Zr2Ti6Si7Ge (Cm), neutral Si vacancy (site 3 of 5), 32-atom cell, from the pure elements | GGA-PBEsol | formation energy 2.96 eV